DFT results

WC run on VNbO4 (Pmma), W_Nb, 1 in 4 (remark: doubtful: the moment doesn't fit the electron count, so bands are partly filled on this k-mesh) finished: total magnetic moment per cell = 7.26 Bohr magnetons, largest local magnetic moment (spin contribution) = 1.598 Bohr magnetons
r2SCAN+SOC run on Ti5TaAl6 (Cmmm), neutral v_Ti (next to 8 Al, 1 Ta and 3 Ti), 36-atom cell, from the pure elements finished: formation energy E_f = 2.32 eV
HISS run on Pd2NiAu (R-3m) (remark: doubtful: the cells may be in different spin or electronic states, so their differences needn't come from the stated change) finished: N(E) within ~0.2 eV of E_F = 0.245 states/eV per atom, DOS spin polarization near E_F = -15.96 %, largest local magnetic moment (spin contribution) = 1.462 Bohr magnetons
DFT (LDA) run on ordered InAs0.875Sb0.125 (P-4m2), neutral As_In (next to 3 As and 1 Sb), 32-atom cell finished: calculated gap between the highest occupied and lowest unoccupied levels = 0.142 eV
PET-OMat-S+D3(BJ) (machine-learned potential) run on ordered Rb2S0.5Se0.5 (101) surface (P4/mmm), 9.0 Å film finished: surface energy γ = 0.23 J m-2
SevenNet-l3i5 (machine-learned potential) run on HfRuGa (10-10) surface (P-62m), 18.2 Å film finished: surface energy γ = 1.46 J m-2
DFT-PBEsol run on SrMg2Pt (001) surface (Cmcm), 8.1 Å film finished: N(E) within ~0.2 eV of E_F = 0.585 states/eV per atom
DFT (LDA) run on Ti4In2C (001) surface (I4_1/amd), 6.4 Å film (remark: doubtful: it includes the strain energy of another functional's geometry) finished: surface energy γ = 1.35 J m-2
DFT (r2SCAN) run on Y8CSe3S4 (R-3m) finished: N(E) within ~0.4 eV of E_F = 0.335 states/eV per atom
DFT-PBEsol run on Bi2Sb2S3Se3, sheet (remark: doubtful: it relaxed to a cell whose proportions differ from the given one's by over 8%) finished: ionization potential (IP) = 5.47 eV
r2SCAN+SOC run on Ta2NbRu (Fm-3m) finished: N(E) within ~0.4 eV of E_F = 0.640 states/eV per atom
DFT (r2SCAN) run on CaCuO2 (P4/mmm), Ni_Cu, 1 in 8 (remark: doubtful) finished: DOS spin polarization near E_F = -19.49 %, total magnetic moment per cell = 0.976 Bohr magnetons, largest local magnetic moment (spin contribution) = 0.512 Bohr magnetons
DFT-PBEsol run on Hf2V3Fe (R-3m), Sc substituting for Hf, 1 in 8 finished: N(E) within ~0.4 eV of E_F = 1.130 states/eV per atom
PET-OMAD-S (machine-learned potential) run on ZrTe (P-6m2), In substituting for Zr, 1 in 18 finished: substitutional energy = 2.48 eV
rVV10 run on Mn2SnS6 (C2/m) finished: magnetization M = 0.66 Bohr magnetons per atom
TM run on In5Ga2As7 (P1) finished: calculated gap between the highest occupied and lowest unoccupied levels = 0.063 eV
r2SCAN+SOC run on ordered Sc2In0.5Ga0.5N (P-6m2), Se_N, 1 in 8 finished: N(E) within ~0.4 eV of E_F = 0.447 states/eV per atom
hybrid DFT (HSE06) run on K2CdGeSe4 (001) surface (I-42m), 6.8 Å film finished: surface energy γ = 0.61 J m-2
optB88-vdW run on ordered Na0.25Li0.75S (C222) (remark: doubtful: the cell and its end members may not have kept one structure) finished: mixing energy relative to LiS and NaS in the I4/mmm structure = 13.00 meV/atom
hybrid DFT (HSE06) run on Pt3TeS2Se3, As_Se (site 3 of 3) in a sheet, 1 in 9 (remark: doubtful) finished: WF = 5.40 eV
PET-OMat-S (machine-learned potential) run on BiIn2GaS6 (P21/m), (010) surface, 3.8 Å film finished: surface energy γ = 0.10 J m-2
PET-OMat-S (machine-learned potential) run on YPd4P2 (P42/mnm), neutral Pd vacancy, 28-atom cell, from the pure elements finished: formation energy E_f = 1.00 eV
hybrid DFT (HSE06) run on ZnGa2SnN4 (Pmm2), neutral N_i, 32-atom cell finished: calculated maximum gap around the Fermi energy = 0.604 eV, calculated gap between the highest occupied and lowest unoccupied levels = 0.406 eV, total magnetic moment per cell = 1 Bohr magnetons, largest local magnetic moment (spin contribution) = 0.229 Bohr magnetons
PET-OMat-S (machine-learned potential) run on HfCoAl (10-10) surface (P-62m), 17.7 Å film finished: surface energy γ = 1.97 J m-2
r2SCAN+D3(BJ) run on ZrSnSe4 (P2/c), two-dimensional crystal, 2 layers finished: ionization potential (IP) = 6.30 eV
hybrid DFT (HSE06) run on AgCu9 (Pmmm), (110) surface, 6.3 Å film finished: WF = 4.57 eV
HSE03 run on Ba4AsBr5 (100) surface (Immm), 9.7 Å film finished: E_vac − E_CBM = 1.90 eV
MACE-MPA-0 (machine-learned potential) run on Y2FeAl4Ga2 (I4/mmm) finished: formation energy = -0.48 eV/atom
DFT-PBEsol run on LaFeSi2 (Cmcm), (100) surface, 8.2 Å film finished: WF = 3.61 eV
hybrid DFT (HSE06) run on V3N2 (0001) surface (R-3c), 9.4 Å film (remark: doubtful: it includes the strain energy of another functional's geometry) finished: surface energy γ = 2.73 J m-2
DFT (r2SCAN) run on B4PAsSb2 (R3m) finished: formation energy = 0.13 eV/atom
DFT (r2SCAN) run on ScPd4Au (Cmmm) finished: calculated band gap E_g = 0.00 eV